InGaZnO4, recoiling O atom, layered, Ga/Zn-ordered structure, axes b < a < c, bonded to 3 In and 1 Zn, 182-atom cell at 0 K, kicked along [0.54 -0.85 1], 38° from pointing at a bonded neighbour, on a line that passes 0.7 Å from the O atom 4.7 Å ahead, one trajectory after a recoil of 18.8 eV
functional: r²SCAN molecular dynamics
remark: may be off, as a trajectory didn't conserve energy well
potential energy relative to the perfect crystal at 314.1 fs: 10.67 eV
potential energy relative to the perfect crystal at 467.85 fs: 9.57 eV

Ir(111) (clean surface), C atom (bonded to 2 H and 2 C; one of 2 alike) of intact adsorbed (1,3-cyclohexadiene)(methylcyclopentadienyl)iridium, θ = 0.98 nm⁻²
functional: PBEsol ΔSCF on r²SCAN+rVV10 geometries
remark: not checked against measurements; partly dissociated, with a bond stretched by over 18%; the hole is probably overscreened in this small cell; a charge-transfer final state, so the main line may lie higher
core-level C 1s binding-energy shift (relative to C bonded to 2 H and 2 C in gaseous Ir(MeCp)(chd), after adding the adsorbate-free surface's work function): 0.61 eV

the transition state of the gas-phase protolysis Zr(OH)2Cl2 + H2O → Zr(OH)3Cl + HCl, singlet path
functional: ωB97X-D3(BJ)
imaginary frequency ν‡ (absolute value): 300 cm-1
q_Hirshfeld (first reactant fragment): 0.03 e

Sn substituted at the Ni position in non-crystalline Ni50Ta50, site average
functional: r²SCAN
remark: this method missed its lab check; a learned potential made the glass; only 1 site gave a value; sites were chosen for an easy hop of the host's atom
vacancy-mechanism activation energy referenced to Ni self-diffusion, ΔEm − Eb with Eb positive for attraction: 0.49 eV